Computed values

Within DFT (r2SCAN), Ba4YPu3O12 (Im-3m) is found to have a D(E_F) with spin-orbit interaction of 0.76 per eV per atom.
Within DFT (r2SCAN), Cu2 F8 Pb1 Rb1 (I4̄, no. 82) is found to have a D(E_F) with spin-orbit interaction of 0.13 per eV per atom.